When NaCa2SbO in P4/mmm is calculated with DFT (PBEsol) (remark: doubtful), the mean electronic relative permittivity is 10.66 and the long-wavelength refractive index (mean over directions) is 3.266. When Sr2ScIn3O8 in Cm is calculated with r2SCAN+D3(BJ)-ATM, the mean electronic relative permittivity is 4.231 and the long-wavelength refractive index (mean over directions) is 2.057. We ran DFT (PBEsol) on BaPb3S4 in Cmmm (uniaxial strain ∥ [010]: -1.6%) (remark: doubtful) and found that its mean electronic relative permittivity is 12.24 and its long-wavelength refractive index (mean over directions) is 3.498. When CaMg2WO6 in R3 is calculated with r2SCAN meta-GGA, the mean electronic relative permittivity is 3.825, the long-wavelength refractive index (mean over directions) is 1.956 and the birefringence (extraordinary less ordinary index) is -0.036. When LaSeO3F in P-1 is calculated with r2SCAN meta-GGA, the mean electronic relative permittivity is 2.782 and the long-wavelength refractive index (mean over directions) is 1.668. We ran DFT (PBEsol) on BeCd3Te4 in I-42m (remark: doubtful) and found that its mean electronic relative permittivity is 8.618 and its long-wavelength refractive index (mean over directions) is 2.936. We ran r2SCAN+D4 on CsSrBiBr6 in P312 (+0.8% biaxial strain parallel to (11-20)) and found that its mean electronic relative permittivity is 2.874 and its long-wavelength refractive index (mean over directions) is 1.695. When BaSrCdTeO6 in Cm (with the lattice vectors of BaSrZnTeO6) is calculated with DFT (PBEsol), the mean electronic relative permittivity is 4.426 and the long-wavelength refractive index (mean over directions) is 2.104. When Fr2LuAgBr6 in Fm-3m is calculated with DFT (PBEsol), the mean electronic relative permittivity is 3.924, the long-wavelength refractive index (mean over directions) is 1.981 and the birefringence (extraordinary less ordinary index) is 0.000. When ZnSiSb2 in I-42d is calculated with DFT (PBEsol) (remark: doubtful), the mean electronic relative permittivity is 17.27 and the long-wavelength refractive index (mean over directions) is 4.156. We ran DFT (PBEsol) on thortveitite (Sc2Si2O7) and found that its mean electronic relative permittivity is 3.597 and its long-wavelength refractive index (mean over directions) is 1.897. Experiment gives it a refractive index of 1.785 (at 589 nm, middle principal value). When MgCdHgTe3 in Imm2 is calculated with DFT (PBEsol) (remark: doubtful), the mean electronic relative permittivity is 9.318 and the long-wavelength refractive index (mean over directions) is 3.053.